Computed values

Crystal  Functional  Si 2p core-level shift of the left atom [eV]  Si 2p chemical shift for the right-hand atom [eV]
H2N–Si–Si(O)–H dimers at −0.5% strain  Quantum ESPRESSO (PBE, equivalent core)  0.47  0.65
HCC–Si–CH2–Si–CCH surface dimer  Quantum ESPRESSO (PBE, equivalent core)  0.70  0.70
Si–CH2–Si dimer capped with H2N on the left and F on the right and strained by +0.5%  VASP (PBE, initial state)  0.10  0.65
H3CO–Si–CH2–Si–NH2 dimers  Quantum ESPRESSO (PBE, equivalent core)  1.17  0.74